Q: What does CCSD(T)//ωB97X-D3(BJ) give for the ion-pair channel of gas-phase CuCl(py) under electron impact, e⁻ + CuCl(py) → CuCl⁻ + C5H5N•⁺ + e⁻ (py: pyridine) (remark: not checked against measurements)?
A: The thermochemical threshold energy at 0 K is 10.02 eV.